Simulation summary

At the DFT-PBEsol level, randomly distributed C interstitials in Al3Ti (space group #139) (D022 structure, 6.2 per 100 lattice sites) shows a closest C···C contact of 2.82 Å, a shortest C–Ti distance of 1.98 Å, a shortest C–Al distance of 1.95 Å, a closest Ti···Ti contact of 3.65 Å, a shortest Ti–Al distance of 2.63 Å and a closest Al···Al contact of 2.66 Å.